{"compound": "Hf2VZn", "space_group": "P4/mmm", "system": "(110) facet, 16.2 Å thick", "method": "HSE06 hybrid DFT", "calculated band gap [eV]": 0.00}
{"compound": "CsCuSe", "space_group": "Cmcm", "system": "neutral Cs_i, 36-atom supercell, referenced to the pure elements", "method": "MACE-MPA-0+D3(BJ) (machine-learned potential)", "formation energy [eV]": -0.20}
{"compound": "CuInGa4Se8", "space_group": "P-42m", "system": "As_Se (next to 1 Cu and 2 Ga), 1 in every 16 substituted", "method": "HSE06 hybrid DFT", "remark": "doubtful", "net spin moment of the cell [μB]": 0.000, "largest spin moment on one atom [μB]": 0.000}
{"compound": "ZrTa4C3", "space_group": "P63/mmc", "system": "Hf_Zr, Hf doping level: 16.7%", "method": "r2SCAN-L", "density of states within about 0.4 eV of the Fermi level [states/eV per atom]": 0.502}